RPBE at r2SCAN's lattice gives the Al_La–Hf_La center in A-type La2O3 (q = +1, point group C1, approximately Cs) an interatomic distance d_Al–O from the defect Al, averaged over 4 adjacent O atoms of 1.817 Å.